formula	system	functional	remark	result
Cl-precovered Rh(111) (6.0 Cl per nm²) with adsorbed HCOOH	surface cell area 1.01 nm²	r²SCAN+rVV10//rev-vdW-DF2	the same calculation in rev-vdW-DF2 missed its lab check on clean surfaces; an adsorbed state may be short-lived; the slab's lower magnetic state isn't used	change in adsorption energy from the clean surface (positive if weaker) 0.01 eV
the gas-phase protolysis MoO2Br2 + N2H4 → MoO2(NH2NH)Br + HBr	-	transition-state theory with Eckart tunneling on CCSD(T)//ωB97X-D3(BJ)	the same calculation in ωB97M-V missed its lab check on rates; its basis overbinds saddles with such heavy atoms, so the barrier is probably too low	log10 of the rate constant in cm³ molecule⁻¹ s⁻¹ (100 °C, high-pressure limit) -16.9; log10 of the rate constant in cm³ molecule⁻¹ s⁻¹ (200 °C, high-pressure limit) -16.6; log10 of the rate constant in cm³ molecule⁻¹ s⁻¹ (300 °C, high-pressure limit) -16.3; log10 of the rate constant in cm³ molecule⁻¹ s⁻¹ (400 °C, high-pressure limit) -16.1
wurtzite-structure GaN containing 12.5 at.% lithium and 12.5 at.% tantalum relative to total cations	0 GPa, Ga36Li6Ta6N48 quasirandom supercell, single configuration	r²SCAN+rVV10	not checked against measurements	static permittivity perpendicular to c (at fixed strain) 11.60; static permittivity along c (at fixed strain) 22.87
gaseous TaHF⁻	triplet, anion of: fluorohydridotantalum	r²SCAN-D4//ωB97X-D3(BJ)	the singlet is spin-contaminated, so the true gap is probably about twice this	electronic energy of the singlet relative to the triplet -0.01 eV